Relaxed structures from a DFT study of Ru on Pt's site at the 1/2⟨110⟩ 60° dislocation in Pt (Fm-3m)

They can include metastable forms and reference structures, such as a clean host or a free molecule. Learned potentials proposed many of the starting structures, and made any amorphous part.

The defect in the dipole's cell (Pt629Ru), relaxed in PBEsol with the first 420 atoms held:
630
Lattice="42.2779 0 -0.6929 1.1936 27.1104 0.6847 0 0 8.3149" pbc="T T T"
Pt 19.886 1.14 -0.294
Pt 26.504 3.087 -0.287
Pt 40.86 10.074 -0.264
Pt 42.398 12.442 -0.335
Pt 14.929 1.365 -0.198
Pt 28.166 5.28 -0.194
Pt 23.306 5.441 -0.23
Pt 25.012 7.633 -0.173
Pt 39.349 7.726 -0.17
Pt 31.406 2.979 -0.138
Pt 41.211 3.319 -0.053
Pt 33.006 5.25 -0.098
Pt 37.839 5.403 -0.083
Pt 29.799 7.508 -0.136
Pt 34.577 7.553 -0.115
Pt 39.685 1.034 0.012
Pt 36.293 3.096 -0.031
Pt 6.497 8.136 0.16
Pt 19.104 19.406 0.208
Pt 3.283 10.302 0.276
Pt 1.832 7.935 0.397
Pt 19.376 26.111 0.375
Pt 3.902 3.552 0.641
Pt 0.425 5.613 0.55
Pt 2.385 1.282 0.67
Pt 5.384 5.79 0.67
Pt 7.409 1.505 0.841
Pt 42.799 23.824 0.782
Pt 22.359 1.022 1.047
Pt 17.409 1.259 1.143
Pt 24.053 3.176 1.091
Pt 40.049 12.33 1.115
Pt 41.607 14.702 1.062
Pt 12.444 1.446 1.191
Pt 28.954 3.017 1.151
Pt 19.124 3.394 1.151
Pt 9.064 3.68 1.159
Pt 30.59 5.237 1.244
Pt 25.738 5.352 1.16
Pt 20.866 5.542 1.173
Pt 15.929 5.752 1.247
Pt 27.405 7.556 1.227
Pt 22.625 7.728 1.214
Pt 41.734 7.829 1.162
Pt 38.498 9.97 1.181
Pt 33.849 3.011 1.324
Pt 14.135 3.605 1.255
Pt 35.419 5.313 1.308
Pt 40.266 5.507 1.277
Pt 10.762 5.854 1.346
Pt 32.19 7.507 1.269
Pt 36.963 7.631 1.253
Pt 17.899 7.949 1.26
Pt 13.284 8.148 1.343
Pt 19.616 10.17 1.302
Pt 37.2 0.908 1.405
Pt 42.171 1.156 1.377
Pt 38.747 3.204 1.353
Pt 8.763 8.133 1.436
Pt 14.958 10.408 1.369
Pt 21.236 12.392 1.36
Pt 16.558 12.638 1.411
Pt 2.049 26.11 1.411
Pt 7.009 26.345 1.436
Pt 10.299 10.499 1.458
Pt 11.866 12.784 1.473
Pt 18.149 14.861 1.467
Pt 13.451 15.044 1.499
Pt 8.742 15.061 1.545
Pt 15.062 17.283 1.539
Pt 10.327 17.362 1.539
Pt 7.154 19.589 1.536
Pt 3.893 21.74 1.505
Pt 8.726 21.892 1.52
Pt 5.439 24.047 1.453
Pt 5.625 10.413 1.583
Pt 7.17 12.741 1.56
Pt 4.032 14.919 1.631
Pt 5.595 17.263 1.58
Pt 2.381 19.417 1.591
Pt 16.719 19.502 1.596
Pt 11.931 19.631 1.558
Pt 13.566 21.857 1.617
Pt 10.327 24.161 1.561
Pt 4.186 8.041 1.68
Pt 0.937 10.184 1.742
Pt 2.468 12.557 1.679
Pt 0.869 17.07 1.684
Pt 18.426 21.693 1.653
Pt 20.14 23.853 1.695
Pt 15.229 24.049 1.711
Pt 21.849 25.993 1.715
Pt 11.971 26.372 1.709
Pt 16.908 26.219 1.792
Pt 2.878 5.714 1.933
Pt 1.406 3.435 2.005
Pt 4.893 1.414 2.082
Pt 41.839 25.987 2.124
Pt 6.46 3.672 2.175
Pt 42.273 19.314 2.337
Pt 42.398 12.442 2.437
Pt 19.886 1.14 2.478
Pt 9.943 1.492 2.474
Pt 26.504 3.087 2.484
Pt 21.594 3.28 2.498
Pt 23.306 5.441 2.541
Pt 40.859 10.074 2.507
Pt 14.929 1.365 2.573
Pt 31.406 2.979 2.634
Pt 16.637 3.508 2.587
Pt 28.166 5.28 2.577
Pt 18.411 5.65 2.59
Pt 8.079 5.824 2.644
Pt 29.799 7.508 2.636
Pt 25.012 7.633 2.599
Pt 39.349 7.726 2.602
Pt 20.252 7.835 2.617
Pt 36.293 3.096 2.741
Pt 41.211 3.319 2.719
Pt 11.615 3.668 2.662
Pt 33.006 5.25 2.674
Pt 37.839 5.403 2.688
Pt 13.394 5.828 2.683
Pt 34.577 7.553 2.657
Pt 15.576 8.061 2.684
Pt 21.955 10.049 2.667
Pt 17.285 10.295 2.717
Pt 39.685 1.034 2.783
Pt 11.017 8.177 2.773
Pt 12.629 10.482 2.798
Pt 18.898 12.518 2.77
Pt 14.214 12.732 2.826
Pt 2.986 23.939 2.84
Pt 4.534 26.236 2.789
Pt 6.497 8.136 2.932
Pt 7.97 10.47 2.898
Pt 9.519 12.784 2.899
Pt 15.803 14.967 2.87
Pt 11.096 15.078 2.904
Pt 17.423 17.193 2.923
Pt 7.96 17.331 2.938
Pt 12.695 17.344 2.923
Pt 4.767 19.512 2.939
Pt 9.541 19.634 2.925
Pt 1.466 21.637 2.916
Pt 6.312 21.83 2.886
Pt 11.142 21.902 2.95
Pt 7.883 24.131 2.87
Pt 9.486 26.403 2.935
Pt 3.283 10.302 3.048
Pt 4.817 12.664 3.001
Pt 6.387 15.004 2.968
Pt 3.231 17.173 3.01
Pt 19.104 19.406 2.98
Pt 14.325 19.58 2.967
Pt 15.994 21.783 3.035
Pt 12.779 24.121 3.044
Pt 1.679 14.814 3.077
Pt 17.681 23.958 3.103
Pt 19.376 26.111 3.147
Pt 1.832 7.935 3.169
Pt 14.443 26.308 3.173
Pt 0.425 5.613 3.322
Pt 2.385 1.282 3.441
Pt 3.902 3.552 3.412
Pt 5.385 5.79 3.442
Pt 7.409 1.505 3.613
Pt 42.799 23.824 3.553
Pt 22.359 1.022 3.818
Pt 41.607 14.702 3.833
Pt 17.409 1.259 3.915
Pt 28.954 3.017 3.923
Pt 24.053 3.176 3.863
Pt 19.124 3.394 3.923
Pt 9.064 3.68 3.931
Pt 25.738 5.352 3.931
Pt 20.866 5.543 3.944
Pt 41.734 7.829 3.933
Pt 40.049 12.33 3.886
Pt 12.444 1.446 3.963
Pt 14.135 3.605 4.027
Pt 30.59 5.237 4.016
Pt 40.266 5.507 4.048
Pt 15.929 5.752 4.018
Pt 32.19 7.507 4.04
Pt 27.405 7.556 3.998
Pt 36.963 7.631 4.025
Pt 22.625 7.728 3.986
Pt 17.9 7.949 4.032
Pt 38.498 9.97 3.953
Pt 42.171 1.156 4.149
Pt 33.849 3.011 4.096
Pt 38.747 3.204 4.125
Pt 35.419 5.313 4.079
Pt 10.763 5.854 4.118
Pt 13.284 8.148 4.114
Pt 19.616 10.17 4.074
Pt 14.958 10.408 4.14
Pt 21.236 12.392 4.132
Pt 37.2 0.908 4.177
Pt 8.763 8.133 4.208
Pt 10.299 10.499 4.23
Pt 16.558 12.638 4.183
Pt 11.866 12.784 4.245
Pt 18.149 14.861 4.239
Pt 5.439 24.047 4.225
Pt 2.049 26.11 4.182
Pt 7.009 26.345 4.208
Pt 7.17 12.741 4.331
Pt 13.451 15.044 4.271
Pt 8.742 15.061 4.316
Pt 15.062 17.283 4.311
Pt 10.327 17.362 4.311
Pt 7.153 19.589 4.308
Pt 11.931 19.631 4.33
Pt 3.893 21.74 4.277
Pt 8.726 21.892 4.292
Pt 10.327 24.161 4.332
Pt 5.625 10.413 4.355
Pt 2.468 12.557 4.45
Pt 4.032 14.919 4.403
Pt 5.595 17.263 4.352
Pt 2.381 19.417 4.362
Pt 16.719 19.502 4.367
Pt 18.426 21.693 4.425
Pt 13.566 21.857 4.389
Pt 4.186 8.041 4.452
Pt 0.937 10.184 4.514
Pt 0.869 17.07 4.456
Pt 20.14 23.853 4.467
Pt 15.229 24.049 4.482
Pt 21.849 25.992 4.487
Pt 11.971 26.372 4.48
Pt 16.908 26.219 4.564
Pt 2.878 5.714 4.705
Pt 1.406 3.435 4.777
Pt 4.894 1.414 4.854
Pt 6.46 3.672 4.947
Pt 41.839 25.987 4.895
Pt 42.273 19.314 5.109
Pt 19.886 1.14 5.25
Pt 9.943 1.492 5.246
Pt 42.398 12.442 5.208
Pt 14.929 1.365 5.345
Pt 26.504 3.087 5.256
Pt 21.594 3.28 5.27
Pt 28.166 5.28 5.349
Pt 23.306 5.441 5.313
Pt 40.859 10.074 5.279
Pt 31.406 2.979 5.406
Pt 16.638 3.508 5.359
Pt 11.615 3.668 5.433
Pt 33.006 5.25 5.445
Pt 18.412 5.65 5.362
Pt 8.079 5.824 5.416
Pt 29.799 7.508 5.408
Pt 25.012 7.633 5.37
Pt 34.577 7.553 5.428
Pt 39.349 7.726 5.373
Pt 20.252 7.835 5.389
Pt 21.955 10.049 5.439
Pt 36.293 3.096 5.513
Pt 41.211 3.319 5.491
Pt 37.839 5.403 5.46
Pt 13.394 5.828 5.455
Pt 15.576 8.061 5.456
Pt 11.017 8.177 5.545
Pt 17.285 10.295 5.489
Pt 18.898 12.518 5.542
Pt 39.685 1.034 5.555
Pt 12.629 10.482 5.569
Pt 14.214 12.732 5.597
Pt 15.803 14.967 5.641
Pt 2.986 23.939 5.612
Pt 7.883 24.131 5.642
Pt 4.534 26.236 5.56
Pt 6.497 8.136 5.703
Pt 7.97 10.47 5.67
Pt 9.519 12.784 5.67
Pt 6.387 15.004 5.739
Pt 11.096 15.078 5.675
Pt 17.423 17.193 5.695
Pt 7.96 17.331 5.71
Pt 12.695 17.344 5.695
Pt 4.767 19.512 5.711
Pt 9.541 19.634 5.697
Pt 14.325 19.58 5.739
Pt 1.465 21.637 5.688
Pt 6.312 21.83 5.658
Pt 11.142 21.902 5.722
Pt 9.486 26.403 5.706
Pt 3.283 10.302 5.819
Pt 4.817 12.664 5.772
Pt 1.679 14.814 5.848
Pt 3.231 17.173 5.782
Pt 19.104 19.406 5.751
Pt 15.994 21.783 5.807
Pt 12.779 24.121 5.815
Pt 1.832 7.935 5.94
Pt 17.68 23.958 5.875
Pt 19.376 26.111 5.919
Pt 14.443 26.308 5.944
Pt 0.425 5.613 6.093
Pt 2.385 1.282 6.213
Pt 3.902 3.552 6.184
Pt 5.385 5.79 6.213
Pt 42.799 23.824 6.325
Pt 7.409 1.505 6.384
Pt 22.359 1.022 6.59
Pt 24.053 3.176 6.634
Pt 41.607 14.702 6.605
Pt 17.409 1.259 6.687
Pt 12.444 1.446 6.735
Pt 28.954 3.017 6.695
Pt 19.124 3.394 6.695
Pt 9.064 3.68 6.702
Pt 25.738 5.352 6.703
Pt 20.866 5.543 6.716
Pt 41.734 7.829 6.705
Pt 38.498 9.97 6.725
Pt 40.049 12.33 6.658
Pt 14.135 3.605 6.798
Pt 30.59 5.237 6.788
Pt 40.266 5.507 6.82
Pt 15.929 5.752 6.79
Pt 32.19 7.507 6.812
Pt 27.405 7.556 6.77
Pt 36.963 7.631 6.797
Pt 22.625 7.728 6.758
Pt 17.9 7.949 6.803
Pt 19.616 10.17 6.846
Pt 37.2 0.908 6.948
Pt 42.171 1.156 6.921
Pt 33.849 3.011 6.867
Pt 38.747 3.204 6.897
Pt 35.419 5.313 6.851
Pt 10.762 5.854 6.889
Pt 13.284 8.148 6.886
Pt 14.958 10.408 6.912
Pt 21.236 12.392 6.904
Pt 8.763 8.133 6.98
Pt 10.299 10.499 7.002
Pt 16.558 12.638 6.954
Pt 11.866 12.784 7.017
Pt 18.149 14.861 7.011
Pt 13.451 15.044 7.042
Pt 3.893 21.74 7.048
Pt 5.439 24.047 6.996
Pt 2.049 26.11 6.954
Pt 7.009 26.345 6.979
Pt 5.625 10.413 7.126
Pt 7.17 12.741 7.103
Pt 8.742 15.061 7.088
Pt 5.595 17.263 7.123
Pt 15.062 17.283 7.083
Pt 10.327 17.362 7.083
Pt 2.381 19.417 7.134
Pt 16.719 19.502 7.139
Pt 7.153 19.589 7.08
Pt 11.931 19.631 7.101
Pt 8.726 21.892 7.063
Pt 10.327 24.161 7.104
Pt 4.186 8.041 7.224
Pt 2.468 12.557 7.222
Pt 4.032 14.919 7.174
Pt 0.869 17.07 7.227
Pt 18.426 21.693 7.196
Pt 13.566 21.857 7.16
Pt 20.14 23.853 7.239
Pt 0.937 10.184 7.286
Pt 15.229 24.049 7.254
Pt 21.849 25.992 7.259
Pt 16.908 26.219 7.336
Pt 11.971 26.372 7.252
Pt 1.406 3.435 7.549
Pt 2.878 5.714 7.477
Pt 4.893 1.414 7.625
Pt 6.46 3.672 7.718
Pt 41.839 25.987 7.667
Pt 42.273 19.314 7.88
Pt 9.943 1.492 8.018
Pt 21.594 3.28 8.042
Pt 16.637 3.508 8.131
Pt 18.411 5.65 8.134
Pt 11.615 3.668 8.205
Pt 8.079 5.824 8.187
Pt 13.393 5.828 8.227
Pt 20.252 7.835 8.16
Pt 15.576 8.061 8.227
Pt 21.955 10.049 8.211
Pt 11.017 8.177 8.317
Pt 17.285 10.295 8.261
Pt 12.629 10.482 8.341
Pt 18.898 12.518 8.314
Pt 4.533 26.236 8.332
Pt 7.97 10.47 8.442
Pt 14.214 12.732 8.369
Pt 9.519 12.784 8.442
Pt 15.803 14.967 8.413
Pt 11.096 15.078 8.447
Pt 6.312 21.83 8.429
Pt 2.986 23.939 8.384
Pt 7.883 24.131 8.414
Pt 4.817 12.664 8.544
Pt 6.387 15.004 8.511
Pt 17.423 17.193 8.467
Pt 7.96 17.331 8.482
Pt 12.695 17.344 8.467
Pt 4.767 19.512 8.483
Pt 9.541 19.634 8.468
Pt 14.325 19.58 8.511
Pt 1.465 21.637 8.46
Pt 11.142 21.902 8.493
Pt 9.485 26.403 8.478
Pt 1.679 14.814 8.62
Pt 3.231 17.173 8.554
Pt 15.994 21.783 8.578
Pt 17.68 23.958 8.647
Pt 12.779 24.121 8.587
Pt 14.443 26.308 8.716
Pt 24.828 0.916 -0.369
Pt 29.763 0.762 -0.283
Pt 39.26 14.588 -0.259
Pt 36.134 9.88 -0.159
Pt 37.696 12.226 -0.211
Pt 31.402 9.78 -0.117
Pt 26.668 9.855 -0.117
Pt 28.278 12.103 -0.078
Pt 32.986 12.084 -0.121
Pt 29.864 14.368 -0.051
Pt 34.559 14.403 -0.137
Pt 34.722 0.797 -0.014
Pt 23.579 12.272 -0.045
Pt 25.174 14.498 0.01
Pt 31.436 16.662 -0.046
Pt 32.935 19.019 -0.033
Pt 20.491 14.74 0.061
Pt 26.771 16.735 0.055
Pt 22.112 16.962 0.119
Pt 28.452 19.001 0.061
Pt 23.827 19.184 0.164
Pt 25.801 21.384 0.176
Pt 20.866 21.592 0.25
Pt 27.601 23.532 0.167
Pt 29.297 25.682 0.236
Pt 32.658 23.442 0.267
Pt 22.612 23.74 0.27
Pt 24.327 25.876 0.278
Pt 34.317 25.634 0.583
Pt 36.348 21.349 0.759
Pt 37.829 23.592 0.781
Pt 39.346 25.863 0.752
Pt 41.306 21.531 0.871
Pt 27.293 0.826 1.025
Pt 39.897 19.209 1.018
Pt 38.445 16.844 1.143
Pt 35.341 12.139 1.226
Pt 36.91 14.48 1.192
Pt 32.244 0.735 1.259
Pt 29.034 9.796 1.27
Pt 33.768 9.81 1.254
Pt 24.306 9.941 1.27
Pt 30.632 12.066 1.29
Pt 25.927 12.169 1.325
Pt 32.208 14.364 1.295
Pt 33.758 16.675 1.294
Pt 35.218 19.005 1.258
Pt 27.515 14.406 1.369
Pt 22.831 14.613 1.422
Pt 29.096 16.654 1.398
Pt 30.705 18.943 1.387
Pt 24.442 16.838 1.476
Pt 19.773 17.082 1.526
Pt 26.152 19.074 1.512
Pt 28.327 21.304 1.508
Pt 30.12 23.445 1.529
Pt 21.472 19.297 1.576
Pt 33.664 21.312 1.57
Pt 23.318 21.484 1.604
Pt 25.098 23.627 1.607
Pt 26.809 25.77 1.621
Pt 31.785 25.635 1.721
Pt 35.27 23.47 2.022
Pt 36.835 25.729 2.111
Pt 40.325 23.71 2.187
Pt 38.854 21.43 2.259
Pt 24.828 0.916 2.403
Pt 40.791 16.96 2.448
Pt 29.763 0.763 2.489
Pt 39.26 14.588 2.513
Pt 37.545 19.103 2.502
Pt 36.133 9.879 2.613
Pt 37.696 12.225 2.561
Pt 34.555 14.401 2.634
Pt 36.101 16.733 2.608
Pt 31.402 9.779 2.654
Pt 26.667 9.853 2.655
Pt 28.279 12.094 2.695
Pt 32.987 12.076 2.65
Pt 23.579 12.271 2.727
Pt 29.863 14.354 2.722
Pt 31.426 16.642 2.737
Pt 34.721 0.796 2.758
Pt 25.17 14.496 2.783
Pt 20.491 14.739 2.832
Pt 26.768 16.728 2.826
Pt 28.45 18.987 2.847
Pt 32.942 19.006 2.761
Pt 30.97 21.255 2.834
Pt 22.112 16.96 2.891
Pt 23.819 19.182 2.935
Pt 25.794 21.381 2.948
Pt 27.602 23.529 2.938
Pt 20.864 21.591 3.022
Pt 32.661 23.443 3.039
Pt 22.611 23.739 3.042
Pt 29.294 25.686 3.009
Pt 24.327 25.875 3.05
Pt 34.316 25.633 3.353
Pt 36.355 21.348 3.53
Pt 39.346 25.863 3.524
Pt 41.306 21.531 3.642
Pt 37.831 23.593 3.553
Pt 27.293 0.827 3.798
Pt 39.897 19.209 3.792
Pt 38.444 16.843 3.914
Pt 32.245 0.736 4.031
Pt 29.034 9.795 4.043
Pt 33.769 9.809 4.028
Pt 24.306 9.942 4.043
Pt 35.341 12.139 3.997
Pt 36.91 14.48 3.962
Pt 35.219 19.007 4.028
Pt 30.632 12.064 4.063
Pt 25.926 12.169 4.097
Pt 27.516 14.406 4.14
Pt 32.208 14.363 4.07
Pt 33.757 16.677 4.068
Pt 22.831 14.613 4.195
Pt 29.096 16.656 4.168
Pt 24.443 16.839 4.249
Pt 30.698 18.95 4.221
Pt 19.773 17.083 4.297
Pt 26.154 19.075 4.279
Pt 28.333 21.306 4.279
Pt 33.68 21.312 4.337
Pt 30.122 23.441 4.307
Pt 21.474 19.298 4.35
Pt 23.32 21.484 4.376
Pt 25.099 23.627 4.378
Pt 26.809 25.77 4.392
Pt 31.786 25.636 4.492
Pt 35.275 23.472 4.793
Pt 36.837 25.73 4.883
Pt 38.855 21.43 5.032
Pt 40.326 23.709 4.959
Pt 24.828 0.916 5.175
Pt 40.791 16.96 5.22
Pt 29.763 0.762 5.26
Pt 37.696 12.225 5.333
Pt 39.26 14.588 5.284
Pt 37.538 19.105 5.274
Pt 31.402 9.78 5.426
Pt 26.668 9.855 5.427
Pt 36.134 9.88 5.385
Pt 32.986 12.084 5.421
Pt 34.559 14.404 5.404
Pt 36.105 16.734 5.377
Pt 34.722 0.798 5.529
Pt 28.278 12.101 5.469
Pt 23.579 12.272 5.498
Pt 29.864 14.365 5.495
Pt 31.432 16.657 5.52
Pt 25.174 14.499 5.556
Pt 20.491 14.74 5.604
Pt 26.773 16.737 5.597
Pt 28.452 19.008 5.638
Pt 32.935 19.02 5.553
Pt 31.001 21.225 5.63
Pt 22.112 16.962 5.663
Pt 23.828 19.184 5.705
Pt 25.806 21.385 5.72
Pt 27.603 23.533 5.708
Pt 20.867 21.592 5.794
Pt 32.666 23.446 5.806
Pt 22.612 23.74 5.814
Pt 29.296 25.682 5.778
Pt 24.327 25.876 5.821
Pt 34.319 25.636 6.124
Pt 36.353 21.353 6.303
Pt 37.832 23.594 6.324
Pt 39.348 25.863 6.295
Pt 41.306 21.531 6.414
Pt 27.295 0.826 6.569
Pt 39.895 19.21 6.562
Pt 36.911 14.482 6.734
Pt 38.444 16.845 6.686
Pt 32.246 0.736 6.803
Pt 29.034 9.797 6.814
Pt 33.768 9.813 6.799
Pt 24.305 9.94 6.814
Pt 30.632 12.067 6.834
Pt 35.34 12.141 6.769
Pt 32.211 14.363 6.84
Pt 33.769 16.675 6.837
Pt 35.224 19.009 6.799
Pt 25.926 12.17 6.868
Pt 27.523 14.425 6.913
Pt 29.112 16.7 6.942
Pt 22.831 14.614 6.966
Pt 24.443 16.839 7.02
Ru 30.694 18.903 6.958
Pt 19.773 17.083 7.069
Pt 26.147 19.077 7.054
Pt 21.476 19.298 7.12
Pt 28.346 21.323 7.052
Pt 33.673 21.323 7.112
Pt 23.323 21.484 7.147
Pt 30.132 23.454 7.075
Pt 25.099 23.629 7.15
Pt 26.81 25.771 7.164
Pt 31.791 25.638 7.265
Pt 35.274 23.474 7.566
Pt 40.325 23.709 7.731
Pt 36.837 25.731 7.655
Pt 38.853 21.43 7.804
Pt 40.791 16.96 7.991
Pt 37.538 19.104 8.048
Pt 36.105 16.734 8.152
Pt 30.969 21.224 8.35
